HSE06 gives ordered Tl$_{2}$Cd$_{0.5}$Hg$_{0.5}$SiTe$_{4}$ in P-42m, no. 111 a photon energy at which the absorption coefficient reaches 10 μm⁻¹ of 1.858 eV, a R(589 nm) of 34.80 %, a 589 nm refractive index of 3.717, a 193 nm refractive index of 1.427 and an extinction coefficient κ (λ = 193 nm) of 2.157. OFR2 gives hexagonal CaH$_{2}$ (P63/mmc before relaxation) a photon energy at which the absorption coefficient reaches 10 μm⁻¹ of 2.769 eV, a R(589 nm) of 17.97 %, a 589 nm refractive index of 2.471, an extinction coefficient κ (λ = 589 nm) of 0.000, a 193 nm refractive index of 1.140 and an extinction coefficient κ (λ = 193 nm) of 1.572. rMS-RPBEl gives Pb$_{2}$CdSnS$_{4}$ in Cmmm, no. 65 a photon energy at which the absorption coefficient reaches 10 μm⁻¹ of 1.617 eV, a R(589 nm) of 46.63 %, a 589 nm refractive index of 4.616, an extinction coefficient κ (λ = 589 nm) of 1.749, a 193 nm refractive index of 1.072 and an extinction coefficient κ (λ = 193 nm) of 1.644. M06-SX predicts that Pb$_{2}$CuInO$_{3}$S in P4/nmm, no. 129 has a photon energy at which the absorption coefficient reaches 10 μm⁻¹ of 2.683 eV, a R(589 nm) of 23.31 %, a 589 nm refractive index of 2.858, an extinction coefficient κ (λ = 589 nm) of 0.153, a 193 nm refractive index of 2.289 and an extinction coefficient κ (λ = 193 nm) of 1.845. DD-r2SCANH predicts that SrBi$_{2}$O$_{6}$ in P-31m, no. 162 (uniaxial strain ε = +1% along [11-20]) has a photon energy at which the absorption coefficient reaches 10 μm⁻¹ of 4.131 eV, a R(589 nm) of 10.95 %, a 589 nm refractive index of 1.989, an extinction coefficient κ (λ = 589 nm) of 0.000, a 193 nm refractive index of 2.033 and an extinction coefficient κ (λ = 193 nm) of 0.539. r2SCAN predicts that SrZrTeO$_{6}$ in P312, no. 149 (under an applied pressure of 3 GPa) has a photon energy at which the absorption coefficient reaches 10 μm⁻¹ of 4.707 eV, a R(589 nm) of 10.08 %, a 589 nm refractive index of 1.930, an extinction coefficient κ (λ = 589 nm) of 0.000, a 193 nm refractive index of 2.129 and an extinction coefficient κ (λ = 193 nm) of 0.441. DD-RSH-CAM predicts that Al$_{5}$InP$_{2}$As$_{4}$ in P3m1, no. 156 has a photon energy at which the absorption coefficient reaches 10 μm⁻¹ of 3.213 eV, a R(589 nm) of 27.38 %, a 589 nm refractive index of 3.195, an extinction coefficient κ (λ = 589 nm) of 0.032, a 193 nm refractive index of 1.650 and an extinction coefficient κ (λ = 193 nm) of 2.947. r2SCAN predicts that AgCNTe in Pnnm, no. 58 has a photon energy at which the absorption coefficient reaches 10 μm⁻¹ of 3.033 eV, a R(589 nm) of 18.31 %, a 589 nm refractive index of 2.495, an extinction coefficient κ (λ = 589 nm) of 0.032, a 193 nm refractive index of 1.683 and an extinction coefficient κ (λ = 193 nm) of 0.929. r2SCAN predicts that ordered Ba$_{0.5}$Sr$_{0.5}$TlI$_{3}$ in R3, no. 146 (uniaxial strain ε = +1.5% along [0001]) has a photon energy at which the absorption coefficient reaches 10 μm⁻¹ of 4.171 eV, a R(589 nm) of 12.06 %, a 589 nm refractive index of 2.064, an extinction coefficient κ (λ = 589 nm) of 0.000, a 193 nm refractive index of 1.504 and an extinction coefficient κ (λ = 193 nm) of 1.381. PBEsol predicts that SiC in P3m1, no. 156 (uniaxial strain ε = +1% along [1-100]) has a photon energy at which the absorption coefficient reaches 10 μm⁻¹ of 4.484 eV, a R(589 nm) of 23.06 %, a 589 nm refractive index of 2.848, an extinction coefficient κ (λ = 589 nm) of 0.000, a 193 nm refractive index of 4.059 and an extinction coefficient κ (λ = 193 nm) of 2.159. Experiment gives unstrained SiC (phase not stated) a refractive index of 2.68 (average index). mTASK predicts that Mg$_{3}$Al$_{2}$P$_{4}$ in C2/c, no. 15 (under an applied pressure of 3 GPa) has a photon energy at which the absorption coefficient reaches 10 μm⁻¹ of 4.118 eV, a R(589 nm) of 20.67 %, a 589 nm refractive index of 2.667, an extinction coefficient κ (λ = 589 nm) of 0.000, a 193 nm refractive index of 2.888 and an extinction coefficient κ (λ = 193 nm) of 2.646. DSH predicts that In$_{2}$F$_{3}$ in C2/m, no. 12 has a photon energy at which the absorption coefficient reaches 10 μm⁻¹ of 3.405 eV, a R(589 nm) of 12.18 %, a 589 nm refractive index of 2.072, an extinction coefficient κ (λ = 589 nm) of 0.000, a 193 nm refractive index of 1.317 and an extinction coefficient κ (λ = 193 nm) of 1.320. HSE06 predicts that BiNbO4 in Cmcm has a photon energy at which the absorption coefficient reaches 10 μm⁻¹ of 4.725 eV, a R(589 nm) of 12.97 %, a 589 nm refractive index of 2.126, an extinction coefficient κ (λ = 589 nm) of 0.000, a 193 nm refractive index of 2.675 and an extinction coefficient κ (λ = 193 nm) of 1.069. HSE06 predicts that CdSnSSe in P6$_{3}$mc, no. 186 has a photon energy at which the absorption coefficient reaches 10 μm⁻¹ of 1.966 eV, a R(589 nm) of 28.58 %, a 589 nm refractive index of 3.167, an extinction coefficient κ (λ = 589 nm) of 0.612, a 193 nm refractive index of 1.905 and an extinction coefficient κ (λ = 193 nm) of 1.655. HSEsol gives 3R β-CuCNS a photon energy at which the absorption coefficient reaches 10 μm⁻¹ of 4.294 eV, a R(589 nm) of 14.65 %, a 589 nm refractive index of 2.240, an extinction coefficient κ (λ = 589 nm) of 0.000, a 193 nm refractive index of 1.612 and an extinction coefficient κ (λ = 193 nm) of 1.152. SCAN predicts that ordered Ge$_{1.5}$Si$_{1.5}$C in Pmm2, no. 25 (uniaxial strain ε = -3.6% along [001]) has a photon energy at which the absorption coefficient reaches 10 μm⁻¹ of 2.156 eV, a R(589 nm) of 35.08 %, a 589 nm refractive index of 3.853, an extinction coefficient κ (λ = 589 nm) of 0.434, a 193 nm refractive index of 1.490 and an extinction coefficient κ (λ = 193 nm) of 3.113. GW (G0W0 from HSE06) gives SnPtS$_{3}$Se in Pm, no. 6 a photon energy at which the absorption coefficient reaches 10 μm⁻¹ of 2.533 eV, a R(589 nm) of 30.97 %, a 589 nm refractive index of 3.510, an extinction coefficient κ (λ = 589 nm) of 0.000, a 193 nm refractive index of 2.238 and an extinction coefficient κ (λ = 193 nm) of 1.737. DD-RSH-CAM predicts that MgC2 in P42/mnm (-0.8% biaxial strain in the (001) plane) has a photon energy at which the absorption coefficient reaches 10 μm⁻¹ of 6.379 eV, a R(589 nm) of 10.74 %, a 589 nm refractive index of 1.975, an extinction coefficient κ (λ = 589 nm) of 0.000, a 193 nm refractive index of 2.761 and an extinction coefficient κ (λ = 193 nm) of 0.158. LAK predicts that ZnIn$_{2}$S$_{2}$TeSe in P1, no. 1 has a photon energy at which the absorption coefficient reaches 10 μm⁻¹ of 2.865 eV, a R(589 nm) of 22.18 %, a 589 nm refractive index of 2.774, an extinction coefficient κ (λ = 589 nm) of 0.125, a 193 nm refractive index of 2.069 and an extinction coefficient κ (λ = 193 nm) of 1.920. r2SCAN predicts that Ag$_{6}$Si$_{2}$O$_{7}$ in P2/c, no. 13 (remark: doubtful: the cell may not be fully relaxed) has a photon energy at which the absorption coefficient reaches 10 μm⁻¹ of 2.178 eV, a R(589 nm) of 19.05 % and an extinction coefficient κ (λ = 589 nm) of 0.431. PBEsol gives Aurivillius-phase BaBi$_{2}$Ta$_{2}$O$_{9}$ in I4/mmm, no. 139 a photon energy at which the absorption coefficient reaches 10 μm⁻¹ of 3.505 eV, a R(589 nm) of 21.24 %, a 589 nm refractive index of 2.709, an extinction coefficient κ (λ = 589 nm) of 0.000, a 193 nm refractive index of 1.959 and an extinction coefficient κ (λ = 193 nm) of 1.895. r2SCAN0 gives CsSbN2 in Fd-3m a photon energy at which the absorption coefficient reaches 10 μm⁻¹ of 3.676 eV, a R(589 nm) of 13.11 %, a 589 nm refractive index of 2.135, an extinction coefficient κ (λ = 589 nm) of 0.000, a 193 nm refractive index of 2.159 and an extinction coefficient κ (λ = 193 nm) of 0.815. HSE06 predicts that CdHg$_{2}$S$_{3}$ in Cc, no. 9 has a photon energy at which the absorption coefficient reaches 10 μm⁻¹ of 2.395 eV, a R(589 nm) of 21.78 %, a 589 nm refractive index of 2.692, an extinction coefficient κ (λ = 589 nm) of 0.368, a 193 nm refractive index of 2.622 and an extinction coefficient κ (λ = 193 nm) of 1.034. r2SCANh predicts that Sn3HfS3Se5 in P3m1 (+2% biaxial strain in the (0001) plane) has a photon energy at which the absorption coefficient reaches 10 μm⁻¹ of 2.441 eV, a R(589 nm) of 29.90 %, a 589 nm refractive index of 3.412, an extinction coefficient κ (λ = 589 nm) of 0.066, a 193 nm refractive index of 2.437 and an extinction coefficient κ (λ = 193 nm) of 2.196.